Calculations on Pt incorporated on the Au sublattice (9-fold site) in Au3 Ba1 Si1 (I4mm, #107) (1 out of 15) with r²SCAN yield a substitutional energy of -0.28 eV. Calculations on Au incorporated on the Co sublattice (site 3 of 3) in Al2 Co1 Ru1 (P4mm, #99) (1 out of 12) with DFT-LDA (remark: doubtful: it includes the strain energy of another functional's geometry) yield a substitutional energy of 0.43 eV. Calculations on Sb substituting for Te in Ga2SeTe2 (Cm) (1 in 14) with GGA-PBEsol yield a substitutional energy of 1.03 eV. With GGA-PBEsol, we obtain for a substitutional Te atom (site 2 of 2) in 4H-Ge (P6$_3$/mmc, #194) (1 out of 72) (remark: doubtful) a substitutional energy of 1.07 eV.